Simulation summary

formula & space group & case & theory & remark & Fermi contact term of the ¹⁸¹Ta hyperfine coupling [MHz] \\
\hline
HfO2 & Pca21 & Sc on Hf's site next to Ta on Hf's site, charge +1, spin 1/2, about C1 symmetry, nucleus: Ta with 7 O at 1.89 to 2.21 Å, part of the defect, 3.48 Å from the atom with the most spin & hybrid DFT (HSE06) & transition-metal guests' couplings missed their lab check; the PAW potential made test molecules' isotropic parts too large; the electron may be partly the host's own; the isotropic part lacks core polarization; in a test radical the isotropic part was over 25% off the all-electron value & -0.94 \\
ordered Hf₀.₅Zr₀.₅O₂ & Pc & lanthanum–tantalum complex (La(Zr)–Ta(Hf)), polar orthorhombic phase, Hf and Zr in alternate (001) planes, charge +1, spin 1/2, about C1 symmetry, nucleus: Ta with 7 O at 1.93 to 2.24 Å, part of the defect, 5.12 Å from the atom with the most spin & PBEsol on HSE06 geometries & transition-metal guests' couplings missed their lab check; a lower, rearranged state exists; the PAW potential made test molecules' isotropic parts too large; the isotropic part lacks core polarization & -2.02 \\
corundum (aluminium oxide) & - & tantalum in an interstitial position (Taᵢ), charge 0, spin 1/2, about C1 symmetry, nucleus: Ta with 6 O at 2.16 to 2.22 Å and 2 Al at 2.31 Å, part of the defect and with the most spin & DD-PBE0 on HSE06 geometries & transition-metal guests' couplings missed their lab check; much of the isotropic part may be the PAW potential's error; the PAW potential made test molecules' isotropic parts too large; the orbital term is left out, and may be large; the isotropic part lacks core polarization & -411 \\
monoclinic ZrO2 & P21/c & Sr on Zr's site next to Ta on Zr's site, charge 0, spin 1/2, about C1 symmetry, nucleus: Ta with 7 O at 1.86 to 2.26 Å, part of the defect, 3.92 Å from the atom with the most spin & DD-PBE0 on HSE06 geometries & transition-metal guests' couplings missed their lab check; this charge is never the stable one; the PAW potential made test molecules' isotropic parts too large; the isotropic part lacks core polarization & -0.36 \\